compound  system  functional  remark  effective migration barrier over 10 Å, measured from the lowest site [eV]
Cu atom inserted into amorphous LaAlO3  charge +1, mean over cells  HSE06 on r2SCAN geometries  not checked against measurements; a learned potential made the glass  1.74
interstitial Cu in organosilicate glass (SiCOH) where methyl groups number one-third of the Si atoms  charge +1, mean over cells  HSE06 on r2SCAN geometries  not checked against measurements; the glass is a bond-switching model  0.74
Mo atom inserted into amorphous Si4O5N2  charge 0, mean over cells  r²SCAN  not checked against measurements; a learned potential made the glass; a lower path may be missing  3.63
Cs_i in CDO (SiCOH), CH3/Si = 2/3  charge +1, mean over cells  HSE06 on r2SCAN geometries  not checked against measurements; the glass is a bond-switching model  0.89
an extra Mo atom in fluorosilicate glass (SiOF) with 7% F  charge +1, mean over cells  DD-PBE0 on r2SCAN geometries  not checked against measurements; the glass is a bond-switching model  0.59
an extra La atom in hydrogenated amorphous carbon (a-C:H) with 36% H  charge 0, mean over cells  HSE06 on r2SCAN geometries  not checked against measurements; the glass is a bond-switching model; a lower path may be missing; charge or spin leaves the guest in some cells  2.77
Rh atom inserted into amorphous HfSiO4  charge 0, mean over cells  r2SCAN+rVV10 on r2SCAN geometries  not checked against measurements; a learned potential made the glass; a lower path may be missing  1.39
an extra Al atom in amorphous InGaZnO4  charge +3, mean over cells  r²SCAN  not checked against measurements; a learned potential made the glass; a lower path may be missing  3.34